First-principles data

We ran r²SCAN on GaSb (F-43m) with O on 1.56% of the Sb sites (2.7×10²⁰ cm⁻³) (periodic array of neutral dopants, at the undoped r2SCAN+rVV10 lattice, a competing form, site symmetry -43m) (remark: not checked against measurements) and found that its energy referenced to the most stable defect geometry with local symmetry 3m is 0.12 eV, its mean NN distance d_NN of O is 2.183 Å and its displacement of the O atom from its ideal lattice site is 0.00 Å.

We ran r2SCAN+rVV10 on γ-InSe (R3m) with 2 % of the In atoms substituted by Ge, i.e. 3.4×10²⁰ Ge per cm³ (bulk layered crystal, periodic array of neutral dopants, site beside 3 Se and 1 In (in its layer's upper half, along z), at the undoped r2SCAN+rVV10 lattice, a competing form, moved to the site beside 3 Se and 1 In (in its layer's lower half, along z), site symmetry 3m) (remark: not checked against measurements) and found that its energy referenced to the most stable defect geometry with local symmetry 3m is 0.00 eV, its mean NN distance d_NN of Ge is 2.619 Å, its shortest distance from Ge to an atom in its first coordination shell is 2.543 Å, its longest Ge nearest-neighbor bond length is 2.848 Å, its displacement of the Ge atom from its ideal lattice site is 0.11 Å and its net magnetic moment per dopant is 0.94 μB.